Simulation summary

Task: estimate the HSE06 result for Ag2CdSiSeS3 in Cm, No. 8.
Answer: theoretical VBM–CBM gap 1.86 eV

Task: estimate the HSE06 result for Sn2Te5 in C2/m, No. 12.
Answer: theoretical VBM–CBM gap 0.39 eV

Experiment gives AgGaSnSe4 (tetragonal) a band gap of 1.7 eV.
Task: estimate the HSE06+D3 result for AgGaSnSe4 in I-4.
Answer: theoretical VBM–CBM gap 1.88 eV

Q: What does r²SCAN+U give for Ca2Fe7O11 in C2/m, No. 12?
A: The theoretical VBM–CBM gap is 0.42 eV.

Task: estimate the HSE06 result for In3AsP2 in Cc, No. 9.
Answer: theoretical VBM–CBM gap 1.00 eV

Q: What does r²SCAN+rVV10 give for Sr2ZrSe4 in Pbam, No. 55?
A: The theoretical VBM–CBM gap is 1.18 eV.

Task: estimate the r²SCAN+rVV10 result for Cu4CdZnSn2S8 in P-42m, No. 111.
Answer: theoretical VBM–CBM gap 0.32 eV

Task: estimate the r2SCAN result for Ni3Te4 in C2/m, No. 12.
Answer: theoretical VBM–CBM gap 0.00 eV